DFT results

Calculations on SrHfN2 (space group P4/nmm) with r2SCAN (remark: without LO-TO splitting) yield a highest zone-center phonon of 743 cm-1.
With r2SCAN, we obtain for Re2Al3Si (space group P4mm) a largest atomic moment of 0.31 μB, a magnetisation of 0.09 T, a size of the spin polarisation at Fermi level of 62 % and a lead of parallel spins over the best other order of 8 meV per magnetic atom.
Calculations on Zr2VSb (space group I-42m) (no spin) with r2SCAN yield a formation energy of -0.31 eV/atom.
With r2SCAN, we obtain for ThCr2Si2-type SrPd2Sb2 (space group I4/mmm) a density of 7.60 g/cm³, an energy above competing phases of 12 meV/atom, a cohesive energy of 3.83 eV/atom and a states at Fermi level of 0.36 per eV per atom.
With r2SCAN, from the optical spectrum, we obtain for Ti2SbP (space group P6_3/mmc) a plasma energy of the free electrons of 2.32 eV.
Calculations on ZnBe2S3 (space group Imm2) (temperature: 300, bands: hse06, carriers: holes, doping: 19) with strained cells' stresses (r2SCAN) yield a longitudinal modulus, as AMSET was given it of 164 GPa.
Calculations on Mo2Si3 (space group I4/mmm) with r2SCAN+rVV10, for the best-conducting or the mean polarisation yield an energy of the lowest plasmon for the best-conducting or the mean polarisation of 22.09 eV.
Calculations on RbMgSF (space group P6_3mc) with r2SCAN+rVV10 yield a density of 2.89 g/cm³, an energy above competing phases of 48 meV/atom and a cohesive energy of 4.02 eV/atom.